Simulation summary

[DFT-HSE06] zinc(II) oxide (ZnO), nitrogen–copper defect pair (NO–CuZn), charge +3, spin 1/2, about Cs symmetry, nucleus: Cu with 2 O at 1.81 Å and 1 N at 1.88 Å, part of the defect, 1.88 Å from the atom with the most spin (remark: transition-metal guests' couplings missed their lab check; may be spin-contaminated; much of the isotropic part may be the PAW potential's error; the orbital term is left out, and may be large): principal ⁶³Cu hyperfine value (smallest in size) = -13.1 MHz, principal ⁶³Cu hyperfine value (middle in size) = -250 MHz, principal ⁶³Cu hyperfine value (largest in size) = 379 MHz, core-polarization part of the isotropic ⁶³Cu hyperfine coupling = 143 MHz
[DFT-HSE06] monoclinic HfO2 (P21/c), Sr on Hf's site next to interstitial Cu, charge +2, spin 1/2, about C1 symmetry, nucleus: Cu with 4 O at 1.81 to 1.83 Å and 2 Hf at 2.58 to 2.59 Å, part of the defect, 3.7 Å from the atom with the most spin (remark: transition-metal guests' couplings missed their lab check): principal ⁶³Cu hyperfine value (smallest in size) = 0.01 MHz, principal ⁶³Cu hyperfine value (middle in size) = -0.37 MHz, principal ⁶³Cu hyperfine value (largest in size) = -1.01 MHz, core-polarization part of the isotropic ⁶³Cu hyperfine coupling = 0.12 MHz